First-principles data

- bare TiN(100), reaction IMe → C5H7N2* + H* (by C-H scission, with the H going to the surface's N; IMe = 1,3-dimethylimidazol-2-ylidene), 1.16 nm² cell: RPBE//r2SCAN+rVV10 (remark: r2SCAN+rVV10 missed its lab check on barriers) activation barrier from the adsorbed state 1.09 eV, apparent barrier (transition state vs. separated reactants) 0.88 eV